r2SCAN gives Al2PAs in Pmn2_1, orthorhombic a ρ_calc of 3.061 g/cm^3, an average nearest-neighbor distance of 2.392 Å, an a-axis lattice constant of 3.944 Å, a cell length b of 7.889 Å, a lattice parameter c of 5.573 Å and an average nearest-neighbor distance at the 4-coordinate Al site of 2.415 Å.
r2SCAN gives PtZn2 in P-3m1, trigonal a ρ_calc of 12.37 g/cm^3, an average nearest-neighbor distance of 2.649 Å, an a-axis lattice constant of 2.827 Å, a lattice parameter c of 6.318 Å and an average nearest-neighbor distance at the 12-coordinate Zn site of 2.750 Å.
r2SCAN predicts that HfNiRhIn in F-43m, cubic has a ρ_calc of 11.77 g/cm^3, an average nearest-neighbor distance of 2.752 Å, an a-axis lattice constant of 6.356 Å and an average nearest-neighbor distance at the 8-coordinate Ni site of 2.752 Å.
PBEsol gives Nb6MoW2Pt3 in Immm, orthorhombic a ρ_calc of 13.52 g/cm^3, an average nearest-neighbor distance of 2.742 Å, an a-axis lattice constant of 4.529 Å, a cell length b of 6.394 Å and a lattice parameter c of 13.63 Å.
PBEsol predicts that BiAlPAs in Cc, monoclinic has a ρ_calc of 5.889 g/cm^3, an average nearest-neighbor distance of 2.469 Å, an a-axis lattice constant of 8.001 Å, a cell length b of 10.15 Å, a lattice parameter c of 6.199 Å and an angle between the a and c axes of the conventional cell of 130.0 °.
r2SCAN predicts that FeRhSi2 in P4/mmm has a ρ_calc of 7.573 g/cm^3, an average nearest-neighbor distance of 2.483 Å, an a-axis lattice constant of 4.046 Å, a lattice parameter c of 2.879 Å and an average nearest-neighbor distance at the 8-coordinate Rh site of 2.483 Å.
r2SCAN predicts that Cd4SSe3 in P-43m, cubic has a ρ_calc of 5.325 g/cm^3, an average nearest-neighbor distance of 2.599 Å, an a-axis lattice constant of 6.074 Å and an average nearest-neighbor distance at the 4-coordinate Cd site of 2.631 Å.
r2SCAN gives Au3TaSe4 in P-43m (remark: doubtful: two programs disagree under PBEsol) a ρ_calc of 8.040 g/cm^3.
r2SCAN predicts that Ca3CdO4 in Cmmm, orthorhombic has a ρ_calc of 4.547 g/cm^3, an average nearest-neighbor distance of 2.373 Å, an a-axis lattice constant of 6.716 Å, a cell length b of 9.538 Å, a lattice parameter c of 3.383 Å and an average distance between Ca and its 6 nearest neighbours of 2.378 Å.
r2SCAN predicts that LuZrZn6 in P-6m2 has a ρ_calc of 8.259 g/cm^3, an average nearest-neighbor distance of 2.728 Å, an a-axis lattice constant of 5.935 Å, a lattice parameter c of 4.340 Å and an average nearest-neighbor distance at the 12-coordinate Lu site of 2.910 Å.
PBEsol predicts that YGaSe2 in Pm, monoclinic has a ρ_calc of 6.145 g/cm^3, an average nearest-neighbor distance of 2.627 Å, an a-axis lattice constant of 3.944 Å, a cell length b of 4.060 Å, a lattice parameter c of 5.683 Å and an angle between the a and c axes of the conventional cell of 110.0 °.
r2SCAN predicts that CsLuSeTe in R3m, rhombohedral has a ρ_calc of 6.120 g/cm^3, an average nearest-neighbor distance of 3.119 Å, an a-axis lattice constant of 4.295 Å, a lattice parameter c of 26.21 Å and an average nearest-neighbor distance at the 6-coordinate Lu site of 2.957 Å.
r2SCAN predicts that CsK2I3 in P-3m1 has a ρ_calc of 3.341 g/cm^3, an average nearest-neighbor distance of 3.619 Å, an a-axis lattice constant of 5.155 Å, a lattice parameter c of 12.78 Å and an average nearest-neighbor distance at the 6-coordinate I site of 3.664 Å.
r2SCAN predicts that PdCuZn2 in P4/mmm, tetragonal has a ρ_calc of 9.438 g/cm^3, an average nearest-neighbor distance of 2.561 Å, an a-axis lattice constant of 2.996 Å, a lattice parameter c of 5.895 Å and an average nearest-neighbor distance at the 14-coordinate Pd site of 2.775 Å.
r2SCAN predicts that Ca2TiPbO6 in Fm-3m, cubic has a ρ_calc of 5.517 g/cm^3, an average nearest-neighbor distance of 2.125 Å, an a-axis lattice constant of 8.037 Å and an average nearest-neighbor distance at the 12-coordinate Ca site of 2.843 Å.
PBEsol gives La4Se3SPo2 in Cm, monoclinic a ρ_calc of 6.502 g/cm^3, an average nearest-neighbor distance of 2.987 Å, an a-axis lattice constant of 17.81 Å, a cell length b of 4.823 Å, a lattice parameter c of 8.373 Å and an angle between the a and c axes of the conventional cell of 118.0 °.
r2SCAN predicts that Ti2VGeSi5 in C2, monoclinic has a ρ_calc of 4.823 g/cm^3, an average nearest-neighbor distance of 2.540 Å, an a-axis lattice constant of 4.671 Å, a cell length b of 8.152 Å, a lattice parameter c of 6.506 Å and an angle between the a and c axes of the conventional cell of 90.06 °.
r2SCAN gives YScAg2 in P4/mmm a ρ_calc of 6.642 g/cm^3, an average nearest-neighbor distance of 3.000 Å, an a-axis lattice constant of 3.518 Å, a lattice parameter c of 7.063 Å and an average nearest-neighbor distance at the 13-coordinate Ag site of 3.205 Å.
r2SCAN predicts that ZrTa2Ru6In3 in Cmmm, orthorhombic has a ρ_calc of 11.92 g/cm^3, an average nearest-neighbor distance of 2.722 Å, an a-axis lattice constant of 4.524 Å, a cell length b of 13.58 Å, a lattice parameter c of 6.370 Å and an average distance between Ta and its 8 nearest neighbours of 2.714 Å.
PBEsol gives Cu2NiI4 in I-42m, tetragonal a ρ_calc of 5.858 g/cm^3, an average nearest-neighbor distance of 2.520 Å, an a-axis lattice constant of 5.835 Å, a lattice parameter c of 11.55 Å and an average nearest-neighbor distance at the 4-coordinate Ni site of 2.507 Å.
PBEsol gives Au2Sn in I4/mmm, tetragonal a ρ_calc of 14.64 g/cm^3, an average nearest-neighbor distance of 2.807 Å, an a-axis lattice constant of 3.708 Å, a lattice parameter c of 8.461 Å and an average nearest-neighbor distance at the 10-coordinate Sn site of 2.948 Å.
r2SCAN gives Sc2HgIn in Fm-3m a ρ_calc of 7.659 g/cm^3, an average nearest-neighbor distance of 3.056 Å, an a-axis lattice constant of 7.058 Å and an average nearest-neighbor distance at the 8-coordinate Hg site of 3.056 Å.
r2SCAN predicts that In4BAs4Sb in R3m has a ρ_calc of 5.585 g/cm^3, an average nearest-neighbor distance of 2.493 Å, an a-axis lattice constant of 4.199 Å, a lattice parameter c of 52.06 Å and an average nearest-neighbor distance at the 4-coordinate B site of 2.412 Å.
PBEsol gives Ti2PtAg in P4/mmm, tetragonal a ρ_calc of 10.67 g/cm^3, an average nearest-neighbor distance of 2.793 Å, an a-axis lattice constant of 3.949 Å, a lattice parameter c of 3.979 Å and an average nearest-neighbor distance at the 12-coordinate Ag site of 2.800 Å.
r2SCAN gives Zr2GaBi3 in P-4m2 a ρ_calc of 9.932 g/cm^3, an average nearest-neighbor distance of 3.000 Å, an a-axis lattice constant of 4.059 Å, a lattice parameter c of 8.922 Å and an average nearest-neighbor distance at the 9-coordinate Zr site of 3.087 Å.
r2SCAN gives ScNiGe in P-62m, hexagonal a ρ_calc of 6.380 g/cm^3, an average nearest-neighbor distance of 2.560 Å, an a-axis lattice constant of 6.358 Å, a lattice parameter c of 3.931 Å and an average nearest-neighbor distance at the 12-coordinate Ni site of 2.769 Å.
r2SCAN gives cubic Pb2ScNbO6 in Fm-3m, cubic a ρ_calc of 8.008 g/cm^3, an average nearest-neighbor distance of 2.172 Å, an a-axis lattice constant of 8.132 Å and an average nearest-neighbor distance at the 6-coordinate Sc site of 2.083 Å.
r2SCAN predicts that Mg3Au4Al in P4/mmm, tetragonal has a ρ_calc of 10.78 g/cm^3, an average nearest-neighbor distance of 2.789 Å, an a-axis lattice constant of 3.212 Å, a lattice parameter c of 13.26 Å and an average first-shell bond length around the Au site of 2.924 Å.
r2SCAN predicts that Zr4PdAu in P4/mmm, tetragonal has a ρ_calc of 8.987 g/cm^3, an average nearest-neighbor distance of 2.941 Å, an a-axis lattice constant of 3.317 Å, a lattice parameter c of 11.22 Å and an average nearest-neighbor distance at the 8-coordinate Au site of 2.984 Å.
r2SCAN predicts that In5AlP6 in P3m1 has a ρ_calc of 4.383 g/cm^3, an average nearest-neighbor distance of 2.505 Å, an a-axis lattice constant of 4.116 Å, a lattice parameter c of 20.32 Å and an average nearest-neighbor distance at the 4-coordinate P site of 2.528 Å.
r2SCAN predicts that HfAuAl in F-43m, cubic (under biaxial strain of +1% in the (001) plane) has a ρ_calc of 10.90 g/cm^3, an average nearest-neighbor distance of 2.710 Å, a shortest bond length from Al to its first coordination sphere of 2.710 Å, a longest Al bond length in the first coordination shell of 2.710 Å and a strain perpendicular to the (001) plane of -0.954 %.
r2SCAN predicts that KInSi in P-6m2 (remark: doubtful: two programs disagree under PBEsol) has a ρ_calc of 3.196 g/cm^3.